Calculations on ZnSnAs<sub>2</sub>(110) with a CdSnAs<sub>2</sub>(110) overlayer with r2SCAN+rVV10 yield an interfacial work of separation of 1.47 J/m², a d<sub>min</sub> across the interface of 2.46 Å and an interface dipole of -0.07 eV.
With r2SCAN+rVV10 with HSE06 band edges, we obtain for a NdN(100)/AlGaN<sub>2</sub>(010) [wurtzite (10-10)] stack (remark: 4f levels left out) a valence band discontinuity ΔE<sub>v</sub> (positive if higher in NdN) of 1.40 eV and a conduction band discontinuity ΔE<sub>c</sub> (positive if higher in NdN) of -2.49 eV.
With dielectric-dependent PBE0, we obtain for a Nb<sub>0.8</sub>Hf<sub>0.2</sub>O<sub>2.4</sub>/InAs gate stack (remark: a learned potential made the glass; this method failed its lab check) a theoretical gate dielectric bandgap of 5.139 eV.
With r2SCAN+rVV10, we obtain for CdZnTe<sub>2</sub>(100) [zincblende (110)] with a bcc W(110) overlayer (remark: this method failed a lab check: work of separation) an interfacial work of separation of 1.86 J/m².